Computed values

GGA-PBEsol predicts that tetragonal Ru2Si3 in P-4c2, No. 116 ((001) biaxial strain, ε_∥ = +1.5%, ε_⊥ = 0) has a mean nearest-neighbour (NN) spacing of 2.344 Å, a shortest Si–X distance (X in the first shell) of 2.320 Å and a distance from silicon to the furthest atom in its first coordination sphere of 2.445 Å.
GGA-PBE gives AuCr2MnO4 in C2/m, No. 12 a maximum site-projected spin moment of 3.323 μ_B.
GGA-PBEsol predicts that hexagonal close-packed Sm has a mass density of 7.248 g/cm^3, a mean nearest-neighbour (NN) spacing of 3.639 Å, a lattice constant a of 3.666 Å, a cell parameter along the c axis of 5.919 Å and a mean Sm-site bond distance (CN = 12) of 3.652 Å. Experimentally, it has a density of 7.353 g/cm³ (β (hcp), 723 K) and a = 3.663, c = 5.845 Å (β, hcp, above 734 C).
GGA-PBEsol predicts that ScTaPd6 in P4/mmm, No. 123 (uniaxial strain ∥ [110]: +3%, transverse dimensions constant) has a strain energy per atom of 13.13 meV atom⁻¹ and a longitudinal stress in uniaxial tension (+) or compression (−) of 8.777 GPa.
GGA-PBE gives BaPbZrNbO6 in F-43m, No. 216 (remark: doubtful: it includes the strain energy of another functional's geometry) a ΔE_f of -2.60 eV per atom.
PBE+D3(BJ) gives SnSb2O4 in R-3m, No. 166 (pressure: 0.5 GPa) a lattice constant a of 3.534 Å, a cell parameter along the c axis of 30.63 Å, a mass density of 6.411 g/cm^3, a mean nearest-neighbour (NN) spacing of 2.333 Å, a shortest O–X distance (X in the first shell) of 2.215 Å and a distance from oxygen to the furthest atom in its first coordination sphere of 2.588 Å.
DFT-LDA predicts that HfZrS2Se2 in P-3m1 has a calculated bandgap energy of 0.00 eV.
LAK gives Li4H3O3I in P21/m, No. 11 (remark: doubtful) a hole effective mass (harmonic mean over directions) of 2.106 m₀.
SevenNet-0+D3(BJ) (machine-learned potential) predicts that Al2AsSbO8 in P222, No. 16 has a volume of 14.9 Å³ per atom.
PET-MAD-S 1.6 (machine-learned potential) predicts that CdGePAs in R3m, No. 160 (+4.5% [11-20]/[0001] shear strain) has a strain energy per atom of 3.756 meV atom⁻¹ and a τ_shear of 1.052 GPa.
GGA-PBEsol predicts that NiSi in Pmmn, No. 59 (uniaxial strain ε = +2.4% along [010]) has a density of states N(E) averaged over approximately E_F ± 0.2 eV of 0.269 states/eV per atom, an average Fermi velocity of 5.704 10⁵ m/s, a strain energy per atom of 0.673 meV atom⁻¹ and a longitudinal stress in uniaxial tension (+) or compression (−) of 1.032 GPa.
GGA-PBEsol gives BiGaPSb in Pmm2, No. 25 (remark: without LO-TO splitting) a highest Γ-point phonon frequency of 282 cm⁻¹.